formula & space group & system & method & upper cut-off frequency enclosing 50% of the integrated spectral thermal conductivity κ(ω) [1/cm] & upper cut-off frequency enclosing 90% of the integrated spectral thermal conductivity κ(ω) [1/cm] \\
\hline
Ag$_{2}$TeO$_{4}$ & C2/m, #12 & temp. 600 K & DFT-r2SCAN & 97 & 325 \\
BiGaAlSe$_{4}$ & P4/nnc, #126 & temp. 600 K & r2SCAN+rVV10 & 25 & 133 \\
ZnVO$_{3}$F & P2$_{1}$/m, #11 & temp. 300 K & DFT-r2SCAN & 125 & 609 \\
BaCuP & P$\bar{6}$m2, #187 & temp. 600 K & DFT-r2SCAN & 53 & 109 \\
BaCo$_{2}$Si$_{2}$O$_{7}$ & C2/c, #15 & temp. 300 K & r2SCAN+U & 39 & 131 \\
RbLiCe2S4 & Cmcm & at 300 K & r2SCAN+rVV10 & 40 & 105 \\
wurtzite InP & P6$_{3}$mc, #186 & temp. 300 K & r2SCAN+rVV10 & 49 & 93 \\
ZnS & P6$_{3}$mc, #186 & temp. 600 K & DFT-r2SCAN & 54 & 123 \\
defect chalcopyrite CdAl$_{2}$Se$_{4}$ & - & temp. 600 K & r2SCAN+rVV10 & 31 & 75 \\
Ca$_{2}$YBiO$_{6}$ & R3, #146 & temp. 300 K & DFT-r2SCAN & 57 & 146 \\
InSiO$_{3}$ & P$\bar{3}$1m, #162 & temp. 600 K & DFT-r2SCAN & 56 & 174 \\
Ti$_{3}$O$_{3}$N$_{2}$ & Cmc2$_{1}$, #36 & temp. 600 K & DFT-r2SCAN & 77 & 299 \\
Pt3In2 & P63/mmc & at 300 K & DFT-r2SCAN & 37 & 103 \\
MgNiSi$_{2}$O$_{6}$ & C2/c, #15 & temp. 600 K & r2SCAN+U & 102 & 316 \\
Na$_{2}$PtH$_{4}$ & I4/mmm, #139 & temp. 300 K & DFT-r2SCAN & 47 & 144 \\
NaZnF3 & Pnma & at 300 K & DFT-r2SCAN & 61 & 318 \\
Ba$_{2}$ZnBiAs & P2$_{1}$/m, #11 & temp. 300 K & r2SCAN+rVV10 & 29 & 72 \\
NiGe$_{3}$P$_{4}$ & I$\bar{4}$2m, #121 & temp. 600 K & DFT-r2SCAN & 73 & 128 \\
Sr$_{3}$AlN$_{3}$ & P6$_{3}$/m, #176 & temp. 300 K & DFT-r2SCAN & 51 & 121 \\
Gd$_{6}$BiO$_{12}$ & R$\bar{3}$, #148 & temp. 300 K & DFT-r2SCAN & 54 & 127 \\
hexagonal WC & P$\bar{6}$m2, #187 & temp. 600 K & DFT-r2SCAN & 169 & 230 \\
1T-HfSe$_{2}$ & P$\bar{3}$m1, #164 & temp. 300 K & r2SCAN+rVV10 & 38 & 99 \\
CuSnF$_{6}$ & P$\bar{1}$, #2 & temp. 300 K & DFT-r2SCAN & 58 & 199 \\
CuBS$_{2}$ & P2$_{1}$, #4 & temp. 300 K & DFT-r2SCAN & 46 & 130 \\